According to r2SCAN, MoFeIr<sub>2</sub> in P4/mmm, No. 123 (uniaxial strain ∥ [001]: -2.4%) has a DOS within ~0.2 eV of E<sub>F</sub> of 0.663 states/eV per atom, a mean Fermi velocity ⟨v<sub>F</sub>⟩ of 4.207 10⁵ m/s, a total energy per atom referenced to zero strain of 10.76 meV/atom and a tension-positive uniaxial stress of -10.50 GPa. According to r2SCAN, PdCuIn<sub>2</sub>Bi<sub>4</sub> in P3m1, No. 156 has a DOS within ~0.2 eV of E<sub>F</sub> of 0.567 states/eV per atom. According to PBEsol, Eu<sub>3</sub>Mg<sub>4</sub>Y in P4/mmm, No. 123 has a DOS within ~0.2 eV of E<sub>F</sub> of 1.546 states/eV per atom, a spin polarization around the Fermi energy of 50.80 %, a Voigt–Reuss–Hill shear modulus of 17.67 GPa, an aggregate Young's modulus Y (VRH) of 44.00 GPa, an elastic constant C<sub>11</sub> of 37.39 GPa and an elastic constant C<sub>12</sub> of 24.71 GPa. At the HSE06 level, Ba<sub>2</sub>Li<sub>6</sub>In in P-3m1, No. 164 (uniaxial strain ∥ [0001]: +1.5%) (remark: doubtful: the k-mesh, or the interpolation on it, may be too coarse) shows a DOS within ~0.2 eV of E<sub>F</sub> of 0.427 states/eV per atom, a total energy per atom referenced to zero strain of 0.101 meV/atom and a tension-positive uniaxial stress of 0.235 GPa. At the LDA level, Mn<sub>6</sub>In<sub>2</sub>N in P4/mmm, No. 123 shows a DOS within ~0.2 eV of E<sub>F</sub> of 1.245 states/eV per atom, a spin polarization around the Fermi energy of -29.96 % and a largest local spin magnetic moment μ<sub>spin</sub> of 3.217 Bohr magnetons. According to AM05, RuCu<sub>3</sub>Al<sub>3</sub> in R3m, No. 160 has a DOS within ~0.2 eV of E<sub>F</sub> of 0.554 states/eV per atom. At the PBEsol level, Hf<sub>3</sub>PdCoPtAl<sub>3</sub> in P-6, No. 174 shows a DOS within ~0.2 eV of E<sub>F</sub> of 0.468 states/eV per atom. At the TM level, V<sub>6</sub>O in P-31m, No. 162 (using the Fe<sub>6</sub>O cell parameters) shows a DOS within ~0.2 eV of E<sub>F</sub> of 1.273 states/eV per atom. According to PBEsol, La<sub>2</sub>Lu<sub>2</sub>In<sub>2</sub>O in I4/mmm, No. 139 has a DOS within ~0.2 eV of E<sub>F</sub> of 0.635 states/eV per atom, a Voigt–Reuss–Hill shear modulus of 35.75 GPa, an aggregate Young's modulus Y (VRH) of 90.80 GPa, an elastic constant C<sub>11</sub> of 127.0 GPa, an elastic constant C<sub>12</sub> of 50.82 GPa and an elastic constant C<sub>13</sub> of 32.13 GPa. At the PBEsol level, Au<sub>3</sub>Cu<sub>2</sub> in R-3m, No. 166 (using the Pt<sub>3</sub>Cu<sub>2</sub> cell parameters) shows a DOS within ~0.2 eV of E<sub>F</sub> of 0.280 states/eV per atom. At the r2SCAN level, Ca2NiN2 in C2/m shows a DOS within ~0.2 eV of E<sub>F</sub> of 0.247 states/eV per atom. According to r²SCAN+rVV10, TiV<sub>2</sub>S<sub>6</sub> in P-31m, No. 162 has a DOS within ~0.2 eV of E<sub>F</sub> of 0.352 states/eV per atom, a spin polarization around the Fermi energy of 87.14 % and a largest local spin magnetic moment μ<sub>spin</sub> of 1.136 Bohr magnetons.